With PBEsol+DMFT, we obtain for TaMn2Si [Fm-3m] a maximum PM-phase persistent d-shell moment of 0.392 μ_B, a maximum instantaneous local moment of a d shell of 1.846 μ_B and a mass enhancement m*/m of 1.455.